First-principles data

With optB88-vdW//r2SCAN+rVV10, we obtain for the reaction Ru(tmm)(CO)3 → C7H5O3Ru* + H* (by C-H scission; Ru(tmm)(CO)3 = tricarbonyl(trimethylenemethane)ruthenium) at a full inhibitor layer of octylphosphonic acid (bound by OctPO3H2 → PC8H18O3* + ½ H2; 5.7 per nm²) on bare Ru(0001) surface (A = 1.57 nm² per cell) (remark: not checked against measurements; an inhibitor lifts off the surface, over an unknown barrier; from a constrained structure, not a true saddle; includes a rearrangement of the surface; the inhibitors move aside, over an unknown barrier) an ETS − E(separated reactants) of 8.52 eV, an activation barrier from the adsorbed state of 8.99 eV and an inhibitor-induced shift in transition-state energy (inhibited minus uninhibited surface, each at its best site) of 11.24 eV. Calculations on the reaction Ru(EtCp)2 → Ru(EtCp)* + EtCp* (opening one of the surface's Si-N bonds; Ru(EtCp)2 = bis(ethylcyclopentadienyl)ruthenium) on amorphous Si3N4 surface with 4.3 F atoms and 4.3 NH groups per nm² (A = 1.16 nm² per cell) with optB88-vdW//r2SCAN+rVV10 (remark: r2SCAN+rVV10 missed its lab check on barriers; its edge-sharing tetrahedra may be unusually reactive; one patch of a glass that a learned potential made; the slab has a lower form) yield an ETS − E(separated reactants) of 1.70 eV. Calculations on the reaction Hf(MeCp)2Me2 → Hf(MeCp)Me2* + MeCp* (Hf(MeCp)2Me2 = dimethylbis(methylcyclopentadienyl)hafnium) at a full inhibitor layer of aniline (bound by aniline → C6H6N* + ½ H2; 2.7 per nm²) on bare W(110) surface (A = 1.48 nm² per cell) with r2SCAN+rVV10 (remark: not checked against measurements; from a constrained structure, not a true saddle; the inhibitors move aside, over an unknown barrier) yield an ETS − E(separated reactants) of 5.11 eV and an activation barrier from the adsorbed state of 6.00 eV. Calculations on the reaction [C2H5O]* + Ru(chd)(CO)3 → [C2H5O]Ru(chd)(CO)2* + CO (Ru(chd)(CO)3 = tricarbonyl(1,3-cyclohexadiene)ruthenium) at a full inhibitor layer of ethanol (bound by EtOH → C2H5O* + ½ H2; 6.7 per nm²), less one molecule per cell, on TiN (100), bare (A = 1.78 nm² per cell) with rev-vdW-DF2//r2SCAN+rVV10 (remark: not checked against measurements; from a constrained structure, not a true saddle) yield an ETS − E(separated reactants) of 3.33 eV and an activation barrier from the adsorbed state of 3.89 eV. With ωB97M-V//r2SCAN+rVV10, we obtain for the reaction CCTBA → Co2(CO)5(C6H10)* + CO (CCTBA = dicobalt hexacarbonyl tert-butylacetylene) at a full inhibitor layer of (dimethylamino)trimethylsilane (bound by SiMe3(NMe2) + H* → SiC3H9* + C2H7N; 0.7 per nm²) on methylated amorphous SiO2 (a model of SiOCH), with 2.8 Si-CH3 and 1.4 OH per nm² (1.45 nm² cell) (remark: not checked against measurements; its electronic state is in doubt; one patch of a glass that a learned potential made; the slab may have a lower form) an ETS − E(separated reactants) of 1.16 eV, an activation barrier from the adsorbed state of 2.06 eV, an inhibitor-induced shift in transition-state energy (inhibited minus uninhibited surface, each at its best site) of 0.72 eV, an E(adsorbed products) − E(separated reactants) of 0.28 eV and a ΔE, separated reactants → separated products of 0.54 eV. Calculations on the reaction Ru(tmm)(CO)3 → Ru(tmm)(CO)2* + CO (Ru(tmm)(CO)3 = tricarbonyl(trimethylenemethane)ruthenium) at a full inhibitor layer of (dimethylamino)trimethylsilane (bound by SiMe3(NMe2) + H* → SiC3H9* + C2H7N; 3.1 per nm²), less one molecule per cell, on HfO2(-111) (monoclinic, hydroxylated, terminal OH 2.3/nm², bridging OH 2.3/nm²) (A = 1.31 nm² per cell) with ωB97M-V//r2SCAN+rVV10 (remark: not checked against measurements; the reference layer relaxed to a lower form) yield an ETS − E(separated reactants) of 1.78 eV, an activation barrier from the adsorbed state of 2.49 eV, an inhibitor-induced shift in transition-state energy (inhibited minus uninhibited surface, each at its best site) of 1.22 eV, an E(adsorbed products) − E(separated reactants) of 1.42 eV and a ΔE, separated reactants → separated products of 1.43 eV. Calculations on the reaction MoCl5 → MoCl4* + Cl* at a full inhibitor layer of octylphosphonic acid (bound by OctPO3H2 → OctPO3H2*; 4.5 per nm²) on a-Al2O3 slab with 7.2 surface OH per nm² (A = 1.11 nm² per cell) with optB88-vdW//r2SCAN+rVV10 (remark: not checked against measurements; from a constrained structure, not a true saddle; one patch of a glass that a learned potential made; the reference layer relaxed to a lower form; the slab has a lower form) yield an ETS − E(separated reactants) of 4.32 eV, an activation barrier from the adsorbed state of 5.05 eV and an inhibitor-induced shift in transition-state energy (inhibited minus uninhibited surface, each at its best site) of 5.90 eV. Calculations on the reaction CoCp2 → C10H9Co* + H* (by C-H scission; CoCp2 = bis(cyclopentadienyl)cobalt) at a full inhibitor layer of acetic acid (bound by AcOH → C2H3O2* + ½ H2; 6.8 per nm²) on bare Co(0001) surface (A = 1.47 nm² per cell) with optB88-vdW//r2SCAN+rVV10 (remark: not checked against measurements; an unconfirmed saddle; its electronic state is in doubt; the inhibitors move aside, over an unknown barrier) yield an ETS − E(separated reactants) of 2.21 eV, an activation barrier from the adsorbed state of 2.63 eV and an inhibitor-induced shift in transition-state energy (inhibited minus uninhibited surface, each at its best site) of 3.23 eV. With rev-vdW-DF2//r2SCAN+rVV10, we obtain for the reaction AlEt3 → AlEt2* + Et* (AlEt3 = triethylaluminium) at a full inhibitor layer of aniline (bound by aniline → C6H6N* + ½ H2; 5.4 per nm²) on bare Cu(111) surface (A = 1.48 nm² per cell) (remark: not checked against measurements; a structure isn't fully relaxed; a surface atom is drawn up, over an unknown barrier; an inhibitor lifts off the surface, over an unknown barrier; from a constrained structure, not a true saddle; includes a rearrangement of the surface; the inhibitors move aside, over an unknown barrier) an ETS − E(separated reactants) of 3.57 eV, an activation barrier from the adsorbed state of 4.06 eV and an inhibitor-induced shift in transition-state energy (inhibited minus uninhibited surface, each at its best site) of 4.43 eV. With rev-vdW-DF2//r2SCAN+rVV10, we obtain for the reaction O-H* + AlMe3 → O-AlMe2* + CH4 (AlMe3 = trimethylaluminium) on OH-terminated disordered RuO2 layer on Ru(0001) at 3.8 OH/nm², modelling native ruthenium oxide (A = 1.57 nm² per cell) (remark: r2SCAN+rVV10 missed its lab check on barriers; a higher saddle may lie on the way; its electronic state is in doubt; one patch of a glass that a learned potential made; the reference surface relaxed to a lower form) an ETS − E(separated reactants) of -1.49 eV. With optB88-vdW//r2SCAN+rVV10, we obtain for the reaction O-H* + Ru(tmm)(CO)3 → O-Ru(CO)3(tmm·H)* (Ru(tmm)(CO)3 = tricarbonyl(trimethylenemethane)ruthenium) at a full inhibitor layer of butylphosphonic acid (bound by BuPO3H2 → PC4H10O3* + H*; 2.8 per nm²) on w-CoO(0001) with a bridging OH density of 5.7 × 10¹⁴ cm⁻² (Co native oxide model) (A = 1.40 nm² per cell) (remark: not checked against measurements; a higher saddle may lie on the way; a surface atom is drawn up, over an unknown barrier; an unconfirmed saddle; other bonds change too; the true top may be higher; this method nearly closes the oxide's gap) an ETS − E(separated reactants) of -0.15 eV, an activation barrier from the adsorbed state of 0.71 eV and an inhibitor-induced shift in transition-state energy (inhibited minus uninhibited surface, each at its best site) of -0.31 eV. Calculations on the reaction butanal → C4H7O* + H* (by C-H scission, with the H going to the surface's N) on bare TaN(100) (cubic, distorted) (A = 1.54 nm² per cell) with optB88-vdW//r2SCAN+rVV10 (remark: r2SCAN+rVV10 missed its lab check on barriers; its electronic state is in doubt; the ideal slab's distortion is peculiar to this cell) yield an ETS − E(separated reactants) of -1.31 eV.